Computed values

We ran AM05 on a neutral Zn vacancy ($\mathrm{V_{Zn}}$) (next to 3 Se and 1 Te) in monoclinic Cd$_{4}$Zn$_{2}$Se$_{5}$Te [Cm] (36-atom cell, chemical potentials of the pure elements) (remark: doubtful: it includes the strain energy of another functional's geometry) and found that its E$_{form}$ is 2.74 eV.
When a neutral La vacancy ($\mathrm{V_{La}}$) in orthorhombic lanthanum platinum silicide LaPtSi$_{2}$ [Cmcm] (supercell of 32 atoms) is calculated with DFT (LDA), the average DOS within approximately ±0.4 eV of the Fermi level is 0.423 states/eV per atom.
We ran PET-OMAD-S (machine-learned potential) on a neutral Ca vacancy ($\mathrm{V_{Ca}}$) in tetragonal calcium gold antimonide Ca$_{4}$Au$_{3}$Sb [I4/mmm] (32-atom cell, chemical potentials of the pure elements) and found that its E$_{form}$ is 2.22 eV.
When a Ru dopant on a Sc site ($\mathrm{Ru_{Sc}}$) (site 2 of 2) in orthorhombic scandium sulfide Sc$_{2}$S$_{3}$ [Fddd] (1/16 substitution) is calculated with PET-OMat-S+D3(BJ) (machine-learned potential), the substitution energy is 5.03 eV.
We ran DFT-PBEsol on the (110) surface of MgZrIrAl [F-43m] (6.8 Å film) and found that its specific surface energy is 1.69 J/m2.
When a neutral Pb vacancy ($\mathrm{V_{Pb}}$) (site 3 of 3) in monoclinic lead mercury telluride Pb$_{5}$HgTe$_{6}$ [C2/m] (supercell of 36 atoms) is calculated with DFT (LDA), the calculated ε(lowest unoccupied) − ε(highest occupied) is 0.000 eV.
Experimentally, Ga0.2Al0.8Sb (alloy, F-43m) has a band gap of 1.49 eV (300 K, cast ingot, p-type 8.6e17 to 2.8e18 cm-3, optical). When a neutral Ga-on-Al antisite defect ($\mathrm{Ga_{Al}}$) in tetragonal ordered Ga$_{0.2}$Al$_{0.8}$Sb [I-4] (supercell of 30 atoms) is calculated with DFT-HSE06, the calculated largest spacing between adjacent energy levels near the Fermi level is 1.623 eV and the calculated ε(lowest unoccupied) − ε(highest occupied) is 1.623 eV.
We ran PET-MAD-S 1.6 (machine-learned potential) on the (11-20) surface plane of rhombohedral zinc niobium fluoride ZnNbF$_{6}$ [R-3] (thickness t = 10.5 Å) and found that its specific surface energy is 0.67 J/m2.
When a Mg dopant on an In site ($\mathrm{Mg_{In}}$) (next to 1 P and 3 Sb) in rhombohedral In$_{2}$Al$_{3}$P$_{3}$Sb$_{2}$ [R3m] (1/8 substitution) is calculated with HSEsol, the calculated ε(lowest unoccupied) − ε(highest occupied) is 0.000 eV.
We ran HSE06+D3(BJ) on Te substituting for Se (site 4 of 4) in HfZrS2Se2 [P3m1] (1 in 16) and found that its calculated largest spacing between adjacent energy levels near the Fermi level is 0.872 eV and its calculated ε(lowest unoccupied) − ε(highest occupied) is 0.872 eV.
We ran DFT-r2SCAN on ZrTiSe4 [P2/m] and found that its average DOS within approximately ±0.4 eV of the Fermi level is 0.177 states/eV per atom.
When the (10-10) surface plane of β-SrCN$_{2}$ [R-3m] (thickness t = 3.4 Å) is calculated with HISS, the calculated band gap is 2.63 eV.
When V substituting for Ti in Ti2C [I41/amd] (1 in 16) is calculated with vdW-DF-cx (remark: doubtful: it includes the strain energy of another functional's geometry), the substitution energy is 0.50 eV.
When an Ag dopant on a Rh site ($\mathrm{Ag_{Rh}}$) (site 2 of 3) in orthorhombic strontium rhodium nickel antimonide Sr$_{2}$Rh$_{4}$NiSb$_{3}$ [C222] (1/12 substitution) is calculated with r2SCAN+rVV10 (remark: doubtful: it includes the strain energy of another functional's geometry), the substitution energy is 1.19 eV.
We ran SevenNet-l3i5+D3(BJ) (machine-learned potential) on monoclinic Cd$_{8}$O$_{2}$SeS$_{5}$ [Pm] and found that its ΔH$_{f}$ is -0.74 eV per atom.
When tetragonal zirconium rhodium platinum silicide Zr$_{2}$RhPt$_{3}$Si$_{4}$ [P-4m2] is calculated with DFT-r2SCAN, the unit-cell parameter a is 3.864 Å and the unit cell dimension c is 10.65 Å.